{"compound": "CuGaAl (100) surface", "space_group": "P4/nmm", "system": "4.1 Å slab", "method": "HSE06", "remark": "doubtful", "work function Φ [eV]": 4.48}
{"compound": "TiCr2", "system": "film, in (10-10) orientation,, approximately 8 Å thick, with Mo on the outermost Cr sites", "method": "PBEsol", "work function Φ [eV]": 4.11}
{"compound": "La4YSn3 (101) surface", "space_group": "I4/mcm", "system": "8.3 Å slab", "method": "HISS", "work function Φ [eV]": 3.16}
{"compound": "YSc5S6", "space_group": "C2/m", "system": "(010) surface, 11.0 Å film", "method": "HSE06", "work function Φ [eV]": 2.90}